First-principles data

Crystal  Space group  System  Functional  Result
PdAu2Ag2Sb  P-4m2, tetragonal  -  PET-MAD-S 1.6 (machine-learned potential)  frequency of the lowest Γ-point optical mode (negative values denote imaginary frequencies) 45.71 1/cm
Mg2C  Fm-3m  -2.4% uniaxial strain along [001]  DFT (PBEsol)  frequency of the lowest Γ-point optical mode (negative values denote imaginary frequencies) 373.1 1/cm; orientationally averaged electronic relative permittivity εr,∞ 8.610; long-wavelength index of refraction (isotropic average) 2.934
lanthanum yttriate (LaYO3)  P3m1, trigonal  -1.2% isotropic strain within the (11-20) plane  DFT (PBE)  frequency of the lowest Γ-point optical mode (negative values denote imaginary frequencies) 115.5 1/cm; orientationally averaged electronic relative permittivity εr,∞ 4.628; long-wavelength index of refraction (isotropic average) 2.151
Be3ZnS2Se2  P3m1  -  MACE-MPA-0 (machine-learned potential)  frequency of the lowest Γ-point optical mode (negative values denote imaginary frequencies) 66.22 1/cm